DFT results

Formula & Symmetry & Method & Result \\
\hline
Tl4SeCl2 & Cc & r2SCAN+rVV10, averaged at 300 K & mean hole mass 0.72 mₑ \\
AlSn$_2$TaO$_8$ & P2, no. 3 & r2SCAN, averaged at 300 K & mean hole mass 3.00 mₑ \\
tetragonal perovskite SrZrO$_3$ & - & r2SCAN, averaged at 300 K & mean hole mass 2.56 mₑ \\
Ga$_2$GeTe & P$\bar{4}$m2, no. 115 & r2SCAN, averaged at 300 K & mean hole mass 0.35 mₑ \\
SrAl2C2 & P-3m1 & r2SCAN+rVV10, averaged at 300 K & mean hole mass 0.81 mₑ \\
MgZnO2 & R-3m & a calculation of effective masses (r2SCAN on HSE06's structure, without spin-orbit coupling) & mean hole mass 2.17 mₑ; density-of-states mass of the electrons 0.30 mₑ; electron mass in the lightest direction 0.30 mₑ; electron mass in the heaviest direction 0.31 mₑ; electrons' distance to the next band at their edge 4.04 eV; density-of-states mass of the holes 4.03 mₑ \\
Ga4Al2O9 & C2/m & r2SCAN, averaged at 300 K & mean hole mass 3.80 mₑ \\
AgReO4 & I41/a & r2SCAN, averaged at 300 K & mean hole mass 3.65 mₑ \\
RbAgTe & P4/nmm, no. 129 & a calculation of effective masses (r2SCAN on HSE06+D3's structure, without spin-orbit coupling) & mean hole mass 0.65 mₑ; density-of-states mass of the electrons 0.19 mₑ; electron mass in the lightest direction 0.19 mₑ; electron mass in the heaviest direction 0.21 mₑ; electrons' distance to the next band at their edge 0.40 eV; density-of-states mass of the holes 2.45 mₑ \\
trigonal NaLiZnSe₂ & P3m1 & a calculation of effective masses (r2SCAN on HSE06's structure, without spin-orbit coupling) & mean hole mass 1.48 mₑ; density-of-states mass of the electrons 0.18 mₑ; electron mass in the lightest direction 0.15 mₑ; electron mass in the heaviest direction 0.26 mₑ; electrons' distance to the next band at their edge 3.05 eV; density-of-states mass of the holes 2.73 mₑ \\
InSn2IBr4 & I4/mcm & r2SCAN+rVV10, averaged at 300 K & mean hole mass 0.80 mₑ \\
In$_3$Te$_4$I & Cm, no. 8 & r2SCAN+rVV10, averaged at 300 K & mean hole mass 0.79 mₑ \\